Simulation summary

rev-vdW-DF2//r2SCAN+rVV10 run on a-SiO2 surface at a coverage of 4.1 F nm⁻², etch step (*O)SiF3 + COF2(g) → *OCOF + SiF4(g) (COF2 breaking the last Si-O back bond; once the site has reacted with 2 HF), reaction site: Si, initial bonds to F: 1.56, 1.57 and 1.57 Å, to O: 1.60 Å, bond broken: 1.60 Å, cell area: 1.45 nm² (remark: not checked against measurements; one patch of a glass that a learned potential made; one site of one small amorphous model; the surface is metastable, as it has a lower form) finished: energy of adsorption before reaction (negative = favourable) = -0.31 eV, relative energy of the separated products (separated reactants = 0) = 0.14 eV, ΔE_rxn (separated reactants → separated products, best site found) = -0.41 eV, ΔE (separated reactants → adsorbed products) = -0.19 eV
ωB97M-V//r2SCAN+rVV10 run on H-covered Ge(001)-2×1, reaction GeH3SiH3(g) + H* → GeH3* + SiH4(g) (exchange with a surface group; the molecule's Ge atom gives one of its own H atoms to the leaving group, and takes the surface's) at a surface Ge atom, 2.56 nm² cell (remark: not checked against measurements) finished: ΔE_ads before reaction (negative if bound) = -0.51 eV, reaction energy after desorption of the gaseous product, relative to the separated reactants = -0.43 eV, ΔE_rxn from the separated reactants to the adsorbed products, prior to desorption = -0.72 eV, energy needed to release the adsorbed product into the gas phase = 0.29 eV
r2SCAN+rVV10 run on hydroxylated (0001) slab of hexagonal La2O3 bearing 10.0 OH per square nanometer of surface, reaction O-H* + Si2Cl6 → O-Si(SiCl3)Cl2* + HCl (first ligand exchange; SiCl3 = trichlorosilyl), 1.20 nm² surface cell (remark: not checked against measurements) finished: ΔE_ads before reaction (negative if bound) = -2.65 eV, reaction energy after desorption of the gaseous product, relative to the separated reactants = -1.44 eV, reaction energy from separated reactants to separated products, best site found = -2.13 eV
RPBE//r2SCAN+rVV10 run on (0001) surface of β-Si3N4 covered with NH2 (6.0 nm⁻²) and NH (6.0 nm⁻²), reaction N-H* + Ti(OMe)4 → N-Ti(OMe)3* + MeOH (first ligand exchange), 1.50 nm² supercell (remark: not checked against measurements) finished: pre-reaction adsorption energy (negative = energetically favorable) = 0.75 eV, ΔE from infinitely separated reactants to infinitely separated products = 0.91 eV, energy of the adsorbed products relative to the separated reactants, prior to desorption = 0.94 eV, energy change on desorption of the product molecule (adsorbed → gas) = -0.03 eV
RPBE//r2SCAN+rVV10 run on H-terminated Si(111), reaction SnCl2(g) + H* → SnHCl2* (insertion in a surface bond) at a surface Si atom, 1.15 nm² supercell (remark: not checked against measurements) finished: pre-reaction adsorption energy (negative = energetically favorable) = 0.06 eV, E(product) − E(separated reactants) = 0.39 eV
RPBE//r2SCAN+rVV10 run on otherwise H-passivated C(110) diamond surface, reaction H(g) + NH2* → NH* + H2(g) (abstraction by a radical) at a surface C atom, with an H-terminated C neighbour, 1.07 nm² supercell (remark: not checked against measurements) finished: ΔE_ads before reaction (negative if bound) = -0.02 eV, reaction energy after desorption of the gaseous product, relative to the separated reactants = -0.63 eV, ΔE_rxn from the separated reactants to the adsorbed products, prior to desorption = -0.60 eV, energy needed to release the adsorbed product into the gas phase = -0.02 eV
ωB97M-V//r2SCAN+rVV10 run on zinc-blende ZnS(110) with 1 ML of H2S (one per surface Zn), one third dissociated to SH + H, reaction S-H* + Si2Cl6 → S-Si(SiCl3)Cl2* + HCl (first ligand exchange; SiCl3 = trichlorosilyl), 1.22 nm² surface cell (remark: not checked against measurements; the reference surface relaxed to a lower form) finished: ΔE_ads before reaction (negative if bound) = -0.60 eV, reaction energy after desorption of the gaseous product, relative to the separated reactants = -0.28 eV, reaction energy from separated reactants to separated products, best site found = -0.42 eV, ΔE_rxn from the separated reactants to the adsorbed products, prior to desorption = -0.59 eV, energy needed to release the adsorbed product into the gas phase = 0.31 eV
ωB97M-V//r2SCAN+rVV10 run on bare monoclinic HfO2(-111), reaction Ti(OiPr)4 → Ti(OiPr)3* + OiPr* (dissociative adsorption), 1.31 nm² surface cell (remark: not checked against measurements) finished: ΔE_ads before reaction (negative if bound) = -4.18 eV, E(product) − E(separated reactants) = -4.15 eV, best-site reaction energy, separated reactants to product (best of the sites found) = -4.21 eV
HSE06-D3(BJ)//r2SCAN+rVV10 run on otherwise H-covered 3C-SiC(001)-2×1, reaction NH3(g) → NH2* + H* (dissociative adsorption) at the two atoms of one dimer (bare Si and bare Si), 1.52 nm² surface cell (remark: not checked against measurements) finished: ΔE_ads before reaction (negative if bound) = -1.88 eV, E(product) − E(separated reactants) = -3.56 eV
HSE06-D3(BJ)//r2SCAN+rVV10 run on pristine (10-10) facet of hexagonal wurtzite ZnO, etch step SOCl2(g) → Cl (on 2 Zn) + SOCl (on 1 O and 1 Zn), with the surface's Zn-O formed, and Zn-O parted (SOCl2 breaking its S-Cl bond), 1.34 nm² surface cell (remark: not checked against measurements) finished: energy of adsorption before reaction (negative = favourable) = -0.77 eV
ωB97M-V//r2SCAN+rVV10 run on β-ZrF4(100) carrying one extra ZrF4 formula unit, ligand transfer F* + CCl4 → Cl* + CFCl3, which hands Cl to the added Zr atom (originally bonded to 6 F), 1.54 nm² surface cell (remark: not checked against measurements) finished: adsorption energy of the reactant in the initial state, negative when bound = -0.38 eV, ΔE_r from isolated reactants to desorbed products = 0.26 eV, ΔE_rxn (separated reactants → adsorbed products, before desorption) = -0.20 eV, energy of the desorbed gaseous product relative to its adsorbed state = 0.46 eV, overall reaction energy for the lowest-energy surface structure found, separated reactants to separated products = 0.07 eV
HSE06-D3(BJ)//r2SCAN+rVV10 run on adsorbate-free GaAs(001)-β2(2×4), reaction Si2H6(g) → SiH3* + SiH3* (dissociative adsorption) at the two atoms of one dimer (bare As and bare As), dimer of the uppermost layer, lateral cell area of 2.55 nm² (remark: not checked against measurements) finished: ΔE_ads before reaction (negative if bound) = -0.74 eV, E(product) − E(separated reactants) = 0.65 eV
HSE06-D3(BJ)//r2SCAN+rVV10 run on amorphous InGaZnO4 surface with 6.9 OH groups per square nanometer, reaction O-H* + GaMe3 → O-GaMe2* + CH4 (first ligand exchange), 1.16 nm² supercell (remark: not checked against measurements; one patch of a glass that a learned potential made) finished: pre-reaction adsorption energy (negative = energetically favorable) = -1.31 eV, ΔE from infinitely separated reactants to infinitely separated products = -2.02 eV, energy of the adsorbed products relative to the separated reactants, prior to desorption = -2.31 eV, energy change on desorption of the product molecule (adsorbed → gas) = 0.28 eV
r2SCAN+rVV10 run on chlorinated α-Al2O3(0001) with surface densities of 5.1 nm⁻² terminal Cl and 5.1 nm⁻² bridging OH, reaction O-H* + WF6 → O-WF5* + HF (first ligand exchange), 1.37 nm² supercell (remark: not checked against measurements; includes a rearrangement of the surface) finished: pre-reaction adsorption energy (negative = energetically favorable) = -0.55 eV
HSE06-D3(BJ)//r2SCAN+rVV10 run on amorphous Ta2O5 with a surface OH concentration of 4.7 per nm², reaction O-Ti(OiPr)3* + H2O → O-Ti(OH)(OiPr)2* + iPrOH (co-reactant's ligand exchange; following O-H* + Ti(OiPr)4 → O-Ti(OiPr)3* + iPrOH; the grafted Ti is bonded to two O and one OH of the surface), 1.27 nm² surface cell (remark: not checked against measurements; one patch of a glass that a learned potential made) finished: ΔE_ads before reaction (negative if bound) = -0.64 eV, reaction energy after desorption of the gaseous product, relative to the separated reactants = 1.06 eV, reaction energy from separated reactants to separated products, best site found = 0.16 eV, ΔE_rxn from the separated reactants to the adsorbed products, prior to desorption = 0.24 eV, energy needed to release the adsorbed product into the gas phase = 0.81 eV
HSE06-D3(BJ)//r2SCAN+rVV10 run on clean mixed-dimer GaP(001)-(2×4) surface, reaction CBr4(g) → CBr3* + Br* (dissociative adsorption; CBr3 goes to the P atom and Br to the Ga atom) at the two atoms of one dimer (bare Ga and bare P), 2.36 nm² surface cell (remark: not checked against measurements) finished: ΔE_ads before reaction (negative if bound) = -0.85 eV, E(product) − E(separated reactants) = -2.98 eV
HSE06-D3(BJ)//r2SCAN+rVV10 run on otherwise H-terminated Ge(001)-(2×1), reaction AsH3(g) → AsH2* + H* (dissociative adsorption; AsH2 goes to the Ge atom and H to the Sn atom) at the two atoms of one dimer (bare Ge and bare Sn), 2.56 nm² surface cell (remark: not checked against measurements) finished: ΔE_ads before reaction (negative if bound) = -0.95 eV, E(product) − E(separated reactants) = -1.65 eV
r2SCAN+rVV10 run on Si0.5Ge0.5(100)-(2×1) slab with every dimer atom bonded to a single F, etch step (*Ge)(*Si)SiF2 + F2(g) → (*Si)SiF3 + *GeF (F2 breaking the Si-Ge back bond; once the site has reacted with 1 F2), initial bond lengths of one Si at the site: Si–F 1.59 and 1.59 Å, Si–Si 2.34 Å, Si–Ge 2.38 Å, 1.22 nm² surface cell (remark: not checked against measurements; one random arrangement of the alloy) finished: adsorption energy of the reactant in the initial state, negative when bound = -0.23 eV
RPBE//r2SCAN+rVV10 run on β-phase Ga2O3(010) surface after hydroxylation, with areal densities of 5.8 nm⁻² for terminal OH and 5.8 nm⁻² for bridging OH, reaction OH* + H2S → SH* + H2O (surface group's replacement), 1.37 nm² surface cell (remark: not checked against measurements) finished: ΔE_ads before reaction (negative if bound) = 0.12 eV, reaction energy after desorption of the gaseous product, relative to the separated reactants = -0.09 eV, ΔE_rxn from the separated reactants to the adsorbed products, prior to desorption = 0.12 eV, energy needed to release the adsorbed product into the gas phase = -0.21 eV
r2SCAN+rVV10 run on adsorbate-free GaN(10-10), reaction Ga(CH3)3(g) → Ga(CH3)2* + CH3* (dissociative adsorption; Ga(CH3)2 goes to the N atom and CH3 to the Ga atom) at two top atoms that face each other across a trough (bare Ga and bare N), 1.32 nm² surface cell (remark: not checked against measurements) finished: ΔE_ads before reaction (negative if bound) = -1.67 eV, E(product) − E(separated reactants) = -2.01 eV
rev-vdW-DF2//r2SCAN+rVV10 run on fluorinated monoclinic ZrO2(-111), with 18.0 F per nm², ligand transfer F* + BBr3 → Br* + BFBr2, which hands Br to a top Zr atom (originally bonded to 5 F and 3 O), 1.33 nm² cell (remark: not checked against measurements; the starting site has a lower form; the surface is metastable, as it has a lower form) finished: adsorption energy of the reactant in the initial state, negative when bound = -0.36 eV, ΔE_r from isolated reactants to desorbed products = -0.22 eV, ΔE_rxn (separated reactants → adsorbed products, before desorption) = 0.15 eV